- ScNi (Pnma): DFT-r2SCAN density 5.28 g/cm³, energy above competing phases 20 meV/atom, cohesive energy 4.79 eV/atom, states at Fermi level 0.70 per eV per atom